1. Ir2CoNi (C2/m, #12), +1.5% uniaxial strain along [100], other dimensions held: DFT-PBEsol near-Fermi-level density of states (DOS, window half-width ≈ 0.2 eV) 1.368 states/eV per atom, average band velocity magnitude at E_F 3.254 10⁵ m/s, spin polarization near the Fermi level -12.17 %, largest on-site spin moment 1.584 μ_B, strain energy per atom 4.341 meV per atom, longitudinal stress in uniaxial tension (+) or compression (−) 7.216 GPa
2. CuIn4Sb4S (R3m, #160), on the lattice of CdIn4Sb4S: BLYP near-Fermi-level density of states (DOS, window half-width ≈ 0.2 eV) 0.557 states/eV per atom
3. TiCu3In4 (P4/mmm, #123): hybrid DFT (HSE06) near-Fermi-level density of states (DOS, window half-width ≈ 0.2 eV) 0.370 states/eV per atom
4. Fe6ZnGe (P4/mmm, #123): DFT (r2SCAN) near-Fermi-level density of states (DOS, window half-width ≈ 0.2 eV) 0.396 states/eV per atom, spin polarization near the Fermi level -42.85 %, largest on-site spin moment 2.685 μ_B